Calculated properties

thallium hexachloroplatinate (111)/tungsten diselenide (0001) heterojunction by r2SCAN+rVV10 with HSE06 band edges => valence band lineup (Tl2PtCl6 measured from WSe2) -1.96 eV, conduction band lineup (Tl2PtCl6 measured from WSe2) -0.813 eV
Mg2InSbO6 in R3 by HSE => calculated band-gap energy 4.07 eV
Hg0.125Zn0.8125Mg0.0625Te/In0.1875Al0.6875Ga0.125Sb heterostructure, pseudomorphic on GaSb(110) by HSE06 with spin–orbit coupling => valence band lineup (Hg0.125Zn0.8125Mg0.0625Te measured from In0.1875Al0.6875Ga0.125Sb) -0.515 eV, calculated bandgap of Hg0.125Zn0.8125Mg0.0625Te 1.62 eV, calculated bandgap of In0.1875Al0.6875Ga0.125Sb 1.14 eV
vertical indium monoselenide/platinum dioxide heterostructure of monolayers by r2SCAN+rVV10 with HSE06 band edges => conduction band lineup (InSe measured from PtO2) 0.635 eV